Simulation summary

When orthorhombic Cr₅Ta₃ [Cmmm, no. 65] (+1.5% uniaxial strain along [010]) is calculated with r2SCAN, the computed E_gap is 0.00 eV.
When monoclinic FeSbTe [P2₁/c, no. 14] (+0.75% uniaxial strain along [100]) is calculated with HSE06, the computed E_gap is 0.78 eV.